Calculated properties

When a neutral V(Ca) center in Sr2CaSbBr3 (space group P4/mmm) (periodic cell with 28 atoms) is calculated with r²SCAN (remark: doubtful: the moment doesn't fit the electron count, so bands are partly filled on this k-mesh), the net spin moment of the cell is 1.332 μB and the largest spin moment on one atom is 0.296 μB.

When a Si(V) center in Na3VO3S (space group R3c) (1-in-4 replacement) is calculated with r²SCAN, the net spin moment of the cell is 0.999 μB and the largest spin moment on one atom is 0.291 μB.

We ran GGA-PBEsol on Zr6Fe3Al8Ni (space group P-1) (widely separated impurity pair) (remark: not the ground state; doubtful: two programs disagree under PBEsol) and found that its net spin moment of the cell is 0.367 μB and its largest spin moment on one atom is 1.213 μB.

We ran HSE03 on a Fe(Ti) center in NiAs-type TiSe (1-in-18 replacement) and found that its net spin moment of the cell is 4.625 μB and its largest spin moment on one atom is 3.007 μB.